formula & symmetry & system & functional & vacancy-induced change in total magnetic moment [μB] \\
\hline
Au$_2$Ca$_6$Si$_9$ & Fmm2 & neutral Ca-site vacancy (V$_{Ca}$) & r²SCAN & 0.00 \\
Ti$_{33}$Ge$_2$Si$_{13}$ & F222 & neutral Ti-site vacancy (V$_{Ti}$) & r²SCAN & 0.02 \\
Mo9Se11 & P63/m & neutral Se vacancy & r²SCAN & 0.00 \\
Co7Ni3 & Amm2 & neutral Ni vacancy & r²SCAN & -0.30 \\